Computed values

Within LDA, the Ge(111) surface with 2/3 ML of H and 1/3 ML of Sb at a strain of −1% is found to have a grafting energy (ΔE_graft) of -0.185 eV per site. Within HSE06, TlAlO2 [Ima2] is found to have a computed band gap of 3.71 eV. Within r2SCAN, the (105) surface of LaInSi [Imma] is found to have a WF of 3.93 eV. Within DD-r²SCANH with spin-orbit coupling, CuTcO4 [I-4] is found to have a computed band gap of 1.88 eV. Within r²SCAN+rVV10, LuInI4 [C2/m] is found to have a volume of 41.3 A^3/atom. AlOCl [Pmmn] was studied in r²SCAN+rVV10, where its ε_STH − ε_VBM equals 2.45 eV and its self-trapped hole (STH) binding energy equals 0.77 eV. The (001) surface of KCu2Au4 [P4/mmm] was studied in PBE, where its WF equals 1.51 eV. Within PBEsol, TiN: the TiN(001) surface with 3 Al added and 1 N removed, structure 176cf2 is found to have an energy difference ΔE with respect to the starting configuration of 2.58 eV. Ac3Al3Si3O12N2 [C2] was studied in HSE06, where its computed band gap equals 5.17 eV. Within r2SCAN, HoNiIn2 [Cmcm] is found to have a volume of 20.3 A^3/atom. The (0001) surface of ZrNBr [R-3m] was studied in HSE06, with the vacuum from r²SCAN+rVV10, where its ionization energy of the lowest-energy surface (HSE06) equals 6.65 eV and its E_vac − E_C (HSE06) equals 4.32 eV. Within r²SCAN+rVV10, the (100) surface of CsTl2F3 [P21/m] is found to have an E_surf of 0.16 J/m². LaIrAl4Si2 [P4/mmm] was studied in r2SCAN, where its magnetic moment equals 0.00 μ_B/atom. Within PBEsol, PaTe2 [P-3m1] is found to have a ρ_calc of 7.80 g cm⁻³ and a total density of states (TDOS) at E_F of 1.63 per eV per atom. Within the free ion's multiplets, NpOSe [P4/nmm] is found to have a μ_eff (free f ion, 300 K) of 3.8 μ_B. Within r²SCAN+rVV10, the (110) surface of ZnCN2 [I-42d] is found to have an E_surf of 0.53 J/m².